Calculated properties

When orthorhombic LaCuIn2 [Cmcm, no. 63] is calculated with PBEsol, the lowest optical phonon at the zone centre (negative if imaginary) is 62.45 cm⁻¹. We ran MS0 on the (110) surface of In2SnS [I-42d] (8.8 Å film) (remark: doubtful: it includes the strain energy of another functional's geometry) and found that its surface energy is 0.4 J/m2. We ran PET-OMat-S (machine-learned potential) on the neutral N interstitial (N_i) in monoclinic VMoPt4Si6 [Pm, no. 6] (pure-element reservoirs, 24-atom supercell) and found that its defect formation energy is 0.9 eV. We ran r2SCAN on the (11-20) face of rhombohedral YNi2CuGa4 [R-3m, no. 166] (film thickness 6.1 Å) and found that its surface energy is 1.2 J/m2. We ran PBEsol on hexagonal Zr2TiNbN4 [P-6m2, no. 187] and found that its density of states within about 0.2 eV of the Fermi level is 0.410 states/eV per atom, its shear modulus (Hill average) is 153.3 GPa, its Young's modulus (Hill average) is 390.1 GPa, its elastic constant C11 is 518.2 GPa, its elastic constant C12 is 169.0 GPa and its elastic constant C13 is 152.8 GPa. We ran HSE06 on Sc4AsTe4 [I4/m] and found that its volume is 27 Å³/atom. We ran SG4 on P substituting for As (P_As) (site 2 of 4) in rhombohedral InGa2Al3As6 [R3, no. 146] (1 in every 24 substituted) and found that its substitution energy is -0.2 eV. We ran r2SCAN on the (010) face of monoclinic Sc5TiAs6 [C2/m, no. 12] (film thickness 5.7 Å) and found that its density of states within about 0.2 eV of the Fermi level is 0.530 states/eV per atom. When triclinic Ni12AlAgCu2 [P-1, no. 2] is calculated with HISS, the density of states within about 0.4 eV of the Fermi level is 0.232 states/eV per atom, the spin polarisation near the Fermi level is -11.05 % and the largest spin moment on one atom is 0.956 μB. When a neutral Nb vacancy (site 2 of 3) in Nb10Ge7 [P-31m] (34-atom cell) is calculated with HSE12, the density of states within about 0.4 eV of the Fermi level is 0.384 states/eV per atom. When Cu substituting for Hg in a sheet of CdHgTe2 (1 in 8) is calculated with AM05 (remark: doubtful), the work function is 4.8 eV. We ran r²SCAN+D3(BJ) on the (100) face of monoclinic CdHgZnS3 [P2_1, no. 4] (film thickness 18.1 Å) and found that its calculated band gap is 1.6 eV. Experimentally, Mg2GeO4 (spinel, Fd-3m) has an optical gap of 5.1 eV (film, spectroscopic ellipsometry). When Mg2GeO4 [Fddd] is calculated with HSE06, the calculated smallest direct gap is 5.054 eV. We ran BLYP on the (100) face of tetragonal HfNiGe2 [P4/nmm, no. 129] (film thickness 9.5 Å) and found that its density of states within about 0.2 eV of the Fermi level is 0.624 states/eV per atom. When a neutral missing As atom (V_As) (next to 2 Al and 2 In) in orthorhombic InAl3P2As2 [Amm2, no. 38] (pure-element reservoirs, 32-atom supercell) is calculated with PET-OMat-S (machine-learned potential), the defect formation energy is 2.2 eV. When the (010) face of monoclinic YSbS3 [P2_1/m, no. 11] (film thickness 12.2 Å) is calculated with HSE06, the ionization energy is 5.4 eV. When a (100) film of IrPTe (around 10 Å in thickness, indices relative to the ordered structure's axes, outermost Te exchanged for S) is calculated with PBEsol, the density of states within about 0.2 eV of the Fermi level is 0.449 states/eV per atom. When a neutral missing Mg atom (V_Mg) (site 2 of 2) in monoclinic Mg3Hf2TiN6 [C2/m, no. 12] (pure-element reservoirs, 36-atom supercell) is calculated with MACE-MPA-0+D3(BJ) (machine-learned potential), the defect formation energy is 5.0 eV. We ran HSE06 on a neutral missing O atom (V_O) (site 1 of 4) in orthorhombic HfW2TiO8 [Imm2, no. 44] (pure-element reservoirs, 36-atom supercell) (remark: doubtful: it includes the strain energy of another functional's geometry) and found that its defect formation energy is 5.7 eV. Experimentally, MgSe (zincblende, F-43m) has a band gap of 4.0 eV. When B1 MgSe is calculated with HSE06, the calculated widest gap near the Fermi level is 2.662 eV and the calculated gap between filled and empty levels is 2.662 eV. We ran r2SCAN on the (101) face of tetragonal Ba2Ag [I4/mmm, no. 139] (film thickness 11.7 Å) and found that its work function is 2.3 eV. When tetragonal Cs2ZnSnTe4 [I-42m, no. 121] is calculated with PET-OMat-S (machine-learned potential), the energy of formation is -0.7 eV/atom. When tetragonal TaNbSi2P2 [P4mm, no. 99] is calculated with HSE06, the density of states within about 0.4 eV of the Fermi level is 0.186 states/eV per atom. When monoclinic SrSn5Te6 [C2/m, no. 12] is calculated with PBEsol, the energy of formation is -0.5 eV/atom.